Computed values

formula; symmetry; system; theory; remark; result; experiment
CdHgS2; P3m1; (11-20) surface, 6.2 Å film; vdW-DF-cx; -; electron affinity 4.4 eV; -
Pt₂Al₃; P-3m1, No. 164; neutral Al monovacancy (11-fold site), 30-atom supercell at -0.8% equibiaxial strain parallel to (0001), Al-rich growth conditions; SevenNet-0 (machine-learned potential); -; formation energy 1.7 eV; -
NbWS₃Se; P3m1, No. 156; neutral S monovacancy (site 3 of 3), 24-atom supercell; GFN1-xTB (tight binding); -; density of states within about 0.4 eV of the Fermi level 0.541 states/eV per atom; -
Cd3SeTe2; P3m1; neutral Te vacancy (site 2 of 4), 36-atom cell, from the pure elements; PBE+D4; doubtful: it includes the strain energy of another functional's geometry; formation energy 2.3 eV; -
SnSSe; P2₁/m, No. 11; isolated sheet, 1 layer thick; HSE03; -; theoretical smallest direct gap 1.621 eV; -
Cs₂InTlH₆; Fm-3m, No. 225; -; DFT (PBEsol); doubtful: the k-mesh, or the interpolation on it, may be too coarse; lattice constant a 8.852 Å; -
wurtzite gallium(III) arsenide (10-10); -; 14.1 Å thick; PET-MAD-S 1.6 (machine-learned potential); -; surface energy 0.6 J/m2; GaAs (zinc-blende, F-43m): surface energy = 0.86 J/m² ((110) face)
HfZrO4; P21/c; (001) surface, 5.4 Å film; revTPSS; -; electron affinity 2.9 eV; -
LiAg3Pd2H4; Amm2; (010) surface, 6.9 Å film; DFT (PBEsol); -; surface energy 0.8 J/m2; -
HfSn3Se8; P-3m1; sheet, 3 layers; DFT (PBEsol); -; electron affinity 5.7 eV; -
MnFe3N; R-3m; -; RPBE; -; net magnetic moment 1.2 μB/atom; -
PbTiO2S; P4mm; neutral S vacancy, 30-atom cell, from the pure elements; DFT (PBE); -; formation energy 2.8 eV; -
InAlO₃; P6₃/mmc, No. 194; -; DFT (PBEsol); -; volume 11 Å³/atom; -
FeSi-type rhodium monogermanide; -; As-on-Ge substitution, substituted fraction x = 1/16; PET-MAD-S 1.6 (machine-learned potential); -; substitution energy 0.4 eV; -
RbBe2BO3F2; R32; neutral F vacancy, 36-atom cell; r²SCAN+D3(BJ); -; "net spin moment of the cell 1 μB; largest spin moment on one atom 0.059 μB"; -
Co₂HfSi₂; I4/mmm, No. 139; -; WC; -; density of states within about 0.2 eV of the Fermi level 0.535 states/eV per atom; -
Ag₂AlF₅; P4/mmm, No. 123; -; RPBE; -; highest zone-centre vibration of the computed cell 597.4 cm⁻¹; -
Ta₃Ge₂Si₄; C2, No. 5; neutral Si monovacancy (next to 5 Si and 5 Ta), 27-atom cell, chemical potentials of the pure elements; MACE-MPA-0 (machine-learned potential); -; formation energy 1.7 eV; -
SnGeSi; P3m1, No. 156; neutral Sn monovacancy (next to 4 Ge), 24-atom cell, chemical potentials of the pure elements; DFT-LDA; -; formation energy 2.4 eV; -
GeSi3C3Sn; R3m; (11-20) surface, 5.0 Å film; DFT (PBE); doubtful: it includes the strain energy of another functional's geometry; surface energy 1.1 J/m2; -
indium(III) fluoride (InF₃); R-3c, No. 167; neutral O interstitial defect, 32-atom supercell; HSE06@PBE; -; "theoretical widest gap near the Fermi level 4.516 eV; theoretical gap between filled and empty levels 4.516 eV"; undoped InF3 (R-3c): band gap = 8.2 eV
α-NiS; P63/mmc; (11-20) surface, 5.1 Å film; PET-OMat-S (machine-learned potential); -; surface energy 0.4 J/m2; -
Hf₆CN₃; Pm, No. 6; Zr-on-Hf substitution (site 1 of 6), 8.33% Zr-doped; r2SCAN meta-GGA; -; "lattice constant a 5.582 Å; lattice constant b 3.224 Å; lattice constant c 8.021 Å; mean distance from the doped site to its 3 nearest neighbours 2.320 Å; change in volume per atom 0.462 %"; -
CdI2-type ferrous bromide; P-3m1, No. 164; isolated sheet, 2-layer; DFT (PBEsol); -; net magnetic moment 1.3 μB/atom; -